Computed values

Formula  Space group  System  Theory  Remark  Result
SrIn5  P6/mmm  (10-10) surface, 9.0 Å film  r2SCAN+SOC  -  electron work function 3.89 eV
hexagonal Cu13Zn3 intermetallic  No. 187  lithium-for-zinc substitution (site 1 of 2), 1 in every 9 substituted  DFT (r2SCAN)  -  DOS within ~0.4 eV of E_F 0.276 states/eV per atom
hexagonal ordered Hf0.5Zr0.5N  No. 187  tungsten-for-hafnium substitution, 1 in every 9 substituted  r2SCAN+D3(BJ)  -  DOS within ~0.4 eV of E_F 0.267 states/eV per atom
Mg3Y3AuCu2  P-62m  (10-10) surface, 6.4 Å film  rev-vdW-DF2  -  DOS within ~0.2 eV of E_F 1.036 states/eV per atom
tetragonal TaMo8 intermetallic  No. 139  (110)-oriented surface, thickness t = 20.0 Å  HISS  -  electron work function 4.60 eV
tetragonal Ba2TaS2Se2  No. 139  (100)-oriented surface, thickness t = 9.5 Å  hybrid DFT (HSE06)  -  DOS within ~0.2 eV of E_F 0.213 states/eV per atom
Cs2PoI6  Fm-3m  (111) surface, 6.8 Å film  TM  -  surface formation energy 0.09 J m⁻²
tetragonal scandium niobium germanide ScNbGe  No. 129  (001)-oriented surface, thickness t = 22.1 Å  DFT (r2SCAN)  -  surface formation energy 1.10 J m⁻²
cubic rhodium copper germanide Rh2CuGe  No. 225  neutral germanium vacancy defect, 32-atom cell, chemical potentials of the pure elements  DFT (r2SCAN)  doubtful  defect formation energy 3.48 eV
monoclinic Pb2SnS2Se  No. 6  neutral oxygen in an interstitial position, 24-atom cell, chemical potentials of the pure elements  DFT (PBEsol)  -  defect formation energy -0.53 eV
NiAs-type nickel polonide  -  -  hybrid DFT (HSE06)  -  calculated bandgap 0.00 eV
tetragonal zirconium lead oxide ZrPbO4  No. 88  -  WC  -  average electron effective mass 0.39 m_0
geikielite (magnesium metatitanate)  No. 148  indium-for-magnesium substitution, 1 in every 8 substituted  DFT (r2SCAN)  -  cell length a 5.083 Å; lattice parameter c 13.96 Å; average of the 6 shortest interatomic distances from the doping site 2.164 Å; relative change in volume per atom 1.746 %
orthorhombic ordered Rb0.5Li0.5Cl  No. 63  (100)-oriented surface, thickness t = 6.1 Å  hybrid DFT (HSE06)  -  surface formation energy 0.24 J m⁻²
MgNi2Te3  P6322  -  MACE-MPA-0 (machine-learned potential)  -  bulk modulus 68 GPa
LaSc5Rh4  P4/mmm  (101) surface, 12.6 Å film  hybrid DFT (HSE06)  doubtful: it includes the strain energy of another functional's geometry  surface formation energy 1.71 J m⁻²